Calculated properties

transition-state theory on RPBE with PBEsol's prefactor predicts that a single Au adatom at an A step (with a square microfacet) of Zr(0001) (remark: the same calculation in r2SCAN+rVV10 missed its lab check on barriers; the program warned about an electronic state; the slab's magnetism may be an artefact; the prefactor is assumed, and may be tenfold off) has a frequency per pathway of exchange descent at the step edge at 25 °C of 3900 s⁻¹, a frequency per pathway of exchange descent at the step edge at 100 °C of 200000 s⁻¹, a frequency per pathway of exchange descent at the step edge at 250 °C of 1.8e+07 s⁻¹ and a frequency per pathway of exchange descent at the step edge at 400 °C of 2.2e+08 s⁻¹. transition-state theory on RPBE with PBEsol's prefactor gives Al/Al(111), single adatom at an A-type step with alternating Al and W edge atoms (remark: the same calculation in r2SCAN+rVV10 missed its lab check on barriers; the adatom is metastable, as it's lower once it enters or rearranges the surface; probably depends on the cell's size; the added element's arrangement is assumed; only a scale, as the barrier is under 3 kT) a frequency per pathway of exchange descent at the step edge at 25 °C of 2.1e+12 s⁻¹, a frequency per pathway of exchange descent at the step edge at 100 °C of 2.3e+12 s⁻¹, a frequency per pathway of exchange descent at the step edge at 250 °C of 2.5e+12 s⁻¹ and a frequency per pathway of exchange descent at the step edge at 400 °C of 2.7e+12 s⁻¹. transition-state theory on PBEsol with r²SCAN+rVV10's prefactor gives an isolated Ir adatom at an Al-alloyed B-type step edge on Ir(111) (Al in alternate edge sites) (remark: the same calculation in r2SCAN+rVV10 missed its lab check on barriers; the adatom is metastable, as it's lower once it enters or rearranges the surface; the added element's arrangement is assumed; the prefactor is assumed, and may be tenfold off) a frequency per pathway of exchange descent at the step edge at 25 °C of 5.3e+09 s⁻¹, a frequency per pathway of exchange descent at the step edge at 100 °C of 1.8e+10 s⁻¹ and a frequency per pathway of exchange descent at the step edge at 250 °C of 7.1e+10 s⁻¹. transition-state theory on RPBE with PBEsol's prefactor predicts that a single Cu adatom at a close-packed step of V(110) (remark: the same calculation in r2SCAN+rVV10 missed its lab check on barriers; the program warned about an electronic state; the prefactor is assumed, and may be tenfold off) has a frequency per pathway of exchange descent at the step edge at 25 °C of 18000 s⁻¹, a frequency per pathway of exchange descent at the step edge at 100 °C of 720000 s⁻¹, a frequency per pathway of exchange descent at the step edge at 250 °C of 4.7e+07 s⁻¹ and a frequency per pathway of exchange descent at the step edge at 400 °C of 4.8e+08 s⁻¹. transition-state theory on PBEsol predicts that a single Mg adatom at a B step (with a triangular microfacet) of Pt(111) (remark: the same calculation in r2SCAN+rVV10 missed its lab check on barriers; the prefactor is assumed, and may be tenfold off) has a frequency per pathway of exchange descent at the step edge at 25 °C of 0.020 s⁻¹, a frequency per pathway of exchange descent at the step edge at 100 °C of 14 s⁻¹, a frequency per pathway of exchange descent at the step edge at 250 °C of 26000 s⁻¹ and a frequency per pathway of exchange descent at the step edge at 400 °C of 1.6e+06 s⁻¹. transition-state theory on RPBE gives one Sn adatom at the A step of Ni(111), the step with a square microfacet (remark: the same calculation in r2SCAN+rVV10 missed its lab check on barriers; the prefactor is assumed, and may be tenfold off) a frequency per pathway of exchange descent at the step edge at 25 °C of 2500 s⁻¹, a frequency per pathway of exchange descent at the step edge at 100 °C of 140000 s⁻¹, a frequency per pathway of exchange descent at the step edge at 250 °C of 1.3e+07 s⁻¹ and a frequency per pathway of exchange descent at the step edge at 400 °C of 1.7e+08 s⁻¹. transition-state theory on RPBE with r²SCAN+rVV10's prefactor gives one Mg adatom at the A step of Zn(0001), the step with a square microfacet (remark: the same calculation in r2SCAN+rVV10 missed its lab check on barriers; the prefactor is assumed, and may be tenfold off; only a scale, as the barrier is under 3 kT) a frequency per pathway of exchange descent at the step edge at 25 °C of 2.7e+12 s⁻¹, a frequency per pathway of exchange descent at the step edge at 100 °C of 2.8e+12 s⁻¹, a frequency per pathway of exchange descent at the step edge at 250 °C of 2.9e+12 s⁻¹ and a frequency per pathway of exchange descent at the step edge at 400 °C of 3e+12 s⁻¹. transition-state theory on RPBE with r²SCAN+rVV10's prefactor gives a single Mo adatom at a B step (with a triangular microfacet) of Os(0001) (remark: the same calculation in r2SCAN+rVV10 missed its lab check on barriers; the prefactor is assumed, and may be tenfold off) a frequency per pathway of exchange descent at the step edge at 25 °C of 1e-05 s⁻¹, a frequency per pathway of exchange descent at the step edge at 100 °C of 0.033 s⁻¹, a frequency per pathway of exchange descent at the step edge at 250 °C of 340 s⁻¹ and a frequency per pathway of exchange descent at the step edge at 400 °C of 56000 s⁻¹. transition-state theory on r²SCAN+rVV10 with PBEsol's prefactor gives a single In adatom at an A step (with a square microfacet) of Pd(111) (remark: this method missed its lab check on barriers; the slab's magnetism may be an artefact; the prefactor is assumed, and may be tenfold off) a frequency per pathway of exchange descent at the step edge at 25 °C of 100000 s⁻¹, a frequency per pathway of exchange descent at the step edge at 100 °C of 2.8e+06 s⁻¹, a frequency per pathway of exchange descent at the step edge at 250 °C of 1.2e+08 s⁻¹ and a frequency per pathway of exchange descent at the step edge at 400 °C of 9.9e+08 s⁻¹. transition-state theory on RPBE with r²SCAN+rVV10's prefactor gives a single Pd adatom at a close-packed step of Au(100) (remark: the same calculation in r2SCAN+rVV10 missed its lab check on barriers; the prefactor is assumed, and may be tenfold off) a frequency per pathway of exchange descent at the step edge at 25 °C of 920000 s⁻¹, a frequency per pathway of exchange descent at the step edge at 100 °C of 1.9e+07 s⁻¹, a frequency per pathway of exchange descent at the step edge at 250 °C of 5.9e+08 s⁻¹ and a frequency per pathway of exchange descent at the step edge at 400 °C of 4e+09 s⁻¹.